Computed values

Task: estimate the DFT (PBEsol) result for TlNaS [P4/nmm].
Answer: lowest optical phonon at the zone centre (negative if imaginary) 42.20 cm⁻¹, mean electronic relative permittivity 8.075 and long-wavelength refractive index (mean over directions) 2.842